{"compound": "Hf4MnAlB4", "space_group": "P-6m2", "method": "DFT-r2SCAN", "formation energy [eV per atom]": -0.68}
{"compound": "CdNa₂SiO₄", "space_group": "Pc", "method": "derived from G₀W₀@HSE06", "widening of HSE06's gap by G0W0 [eV]": 1.72}